Calculated properties

| crystal | case | functional | remark | result |
|---|---|---|---|---|
| amorphous Si46N32C26H28 (SiCN:H, [H] = 21 at.%) | reaction Si-H + H2 → Si-H + H2 of one molecule with one Si-H bond, single site chosen for low TS energy, bond length: 1.49 Å, attacked Si coordination: 1 H + 1 N + 2 C, leaving H coordination: 1 Si | transition-state theory on r2SCAN+rVV10 | not checked against measurements; the glass is a bond-switching model; other bonds change too; this glass's gap and easiest reactions may be those of defects; may be several orders of magnitude too high; no tunnelling or back reaction | lg k at 25 °C (rate constant k in s⁻¹, reactant molecule already beside the bond) -29.3; log10 of the number of reactions per bond per second at 25 °C when equilibrated with the gas at 1 bar -30.7 |
| inward hopping of P at the Mo (110) facet | P areal density 1.8 nm⁻², initial state: most stable surface site, final state: most stable subsurface site no deeper than 2.15 Å | rev-vdW-DF2 + harmonic transition-state theory | not checked against measurements; the saddle leads to a state with a displaced host atom | log10 k (k in s⁻¹) at 200 °C -57.1; log10 k (k in s⁻¹) at 300 °C -45.0; log10 k (k in s⁻¹) at 400 °C -36.4 |
| diffusion of O toward the bulk at the Si/Ti-terminated Ti5Si3(0001) surface | O_ads → O_sub for the weakest-bound of 5 adatoms per cell (10.4 atoms nm⁻²), minimum-energy sites, subsurface site taken within the first 2.15 Å, coadsorbates staying on the surface | rev-vdW-DF2 + harmonic transition-state theory | not checked against measurements; metastable, as a structure with one of the layer's atoms under the surface lies lower; the saddle leads to a state with another adatom moved | log10 k (k in s⁻¹) at 200 °C 5.0; log10 k (k in s⁻¹) at 300 °C 6.4; log10 k (k in s⁻¹) at 400 °C 7.4 |
| near-surface outward diffusion of atomic O in the Sc-terminated ScSi(010) slab | with c < a < b, 1.7 oxygen atoms per square nanometre, from its most favourable site no deeper than 2.15 Å to its most favourable site on the surface | rev-vdW-DF2 + harmonic transition-state theory | not checked against measurements; run without spin, though it may be magnetic | log10 k (k in s⁻¹) at 200 °C -1.2; log10 k (k in s⁻¹) at 300 °C 1.2; log10 k (k in s⁻¹) at 400 °C 3.0 |
| amorphous GeSe | reaction Ge-Ge + H2 → Ge-H + H-Ge of one molecule with one Ge-Ge bond, at one 2.65 Å bond picked for a low transition state, with the attacked Ge bonded to 2 Se and 2 Ge, and the leaving Ge to 2 Se and 2 Ge at angles of 92°, 114° and 116° to the bond | transition-state theory on r2SCAN+rVV10 | not checked against measurements; a learned potential made the glass; may be several orders of magnitude too high; no tunnelling or back reaction | lg k at 25 °C (rate constant k in s⁻¹, reactant molecule already beside the bond) -3.6; log10 of the number of reactions per bond per second at 25 °C when equilibrated with the gas at 1 bar -13.9 |
| inward diffusion of Cl at the Co/Si-terminated CoSi(100) surface | 1.3 Cl atoms/nm², from its most stable site on the surface to that 2.15 to 4.3 Å deep | BEEF-vdW + harmonic transition-state theory on rescaled rev-vdW-DF2 geometries and vibrations | not checked against measurements; a lower route may have been missed; the saddle leads to a state with a displaced host atom | log10 k (k in s⁻¹) at 200 °C -93.9; log10 k (k in s⁻¹) at 300 °C -75.4; log10 k (k in s⁻¹) at 400 °C -62.5 |
| Hf2Si2O5N2 (amorphous) | reaction Si-O + NH3 → Si-NH2 + H-O of one molecule with one Si-O bond, a single Si–O bond of 1.59 Å picked for a low-lying TS, where the attacked Si has 3 O and 1 N neighbours and the leaving O has 1 Si and 1 Hf, inclined at 132° to the bond | transition-state theory on r2SCAN+rVV10 | not checked against measurements; a learned potential made the glass; other bonds change too; may be several orders of magnitude too high; the search is unsure in glasses with a metal; the highest of 3 saddles; includes the molecule's move from another atom, where it may react more easily; rough, as the saddle's unstable mode wasn't resolved; no tunnelling or back reaction | lg k at 25 °C (rate constant k in s⁻¹, reactant molecule already beside the bond) -19.3 |
| inward diffusion of H at the Si/Ti-terminated C54-TiSi2(131) surface | axes a < b < c, 1.4 H atoms/nm², from its most stable site on the surface to that up to 2.15 Å deep, no tunneling | RPBE + harmonic transition-state theory on rescaled rev-vdW-DF2 geometries and vibrations | not checked against measurements | log10 k (k in s⁻¹) at 200 °C 4.0; log10 k (k in s⁻¹) at 300 °C 5.6; log10 k (k in s⁻¹) at 400 °C 6.8 |
| S diffusing inward at the Si-terminated hexagonal MoSi2(10-11) surface | S areal density 1.4 nm⁻², initial state: most stable surface site, final state: most stable subsurface site no deeper than 2.15 Å | RPBE + harmonic transition-state theory on rescaled rev-vdW-DF2 geometries and vibrations | not checked against measurements; the saddle leads to a state with a displaced host atom | log10 k (k in s⁻¹) at 200 °C -44.5; log10 k (k in s⁻¹) at 300 °C -34.5; log10 k (k in s⁻¹) at 400 °C -27.5 |
| outward migration of nitrogen at the Rh(211) stepped surface | 1.4 N/nm², subsurface (≤ 2.15 Å deep) → surface, most stable site of each | BEEF-vdW + harmonic transition-state theory on rescaled rev-vdW-DF2 geometries and vibrations | the same calculation in rev-vdW-DF2 missed its lab check | log10 k (k in s⁻¹) at 200 °C 10.9; log10 k (k in s⁻¹) at 300 °C 11.3; log10 k (k in s⁻¹) at 400 °C 11.5 |
| outward B diffusion at the Ni-terminated (100) facet of δ-Ni2Si | axes b < a < c, 1.9 B atoms/nm², from its most stable site up to 2.15 Å deep to that on the surface | rev-vdW-DF2 + harmonic transition-state theory | not checked against measurements | log10 k (k in s⁻¹) at 200 °C -0.6; log10 k (k in s⁻¹) at 300 °C 1.8; log10 k (k in s⁻¹) at 400 °C 3.4 |
| inward diffusion of O at the Cu(111) surface | the most weakly bound atom of an adsorbed layer of 5.9 O atoms/nm² (3 per cell), with the others left on the surface, from its most stable site on the surface to that up to 2.15 Å deep | rev-vdW-DF2 + harmonic transition-state theory | not checked against measurements; rough, as the saddle is mainly a motion of other atoms; the saddle leads to a state with another adatom moved | log10 k (k in s⁻¹) at 200 °C 1.1; log10 k (k in s⁻¹) at 300 °C 3.2; log10 k (k in s⁻¹) at 400 °C 4.7 |